Computed values

With DFT-r2SCAN, we obtain for an In atom (bonded to 5 O; to 6 O without the defect; 2.06 Å from the defect) at an O vacancy (charge 0; the missing O was bonded to 3 In; nearest metals In at 1.7 Å, In at 2.1 Å, In at 2.4 Å, Ga at 2.9 Å and Ga at 3.5 Å) in InGaZnO₄ quenched into the amorphous state at 3 K ps⁻¹ (remark: such values missed their lab check, which had only other elements; a learned potential made the glass) a quadrupole coupling C_Q of ¹¹⁵In of -110 MHz and a field-gradient asymmetry η of 0.74.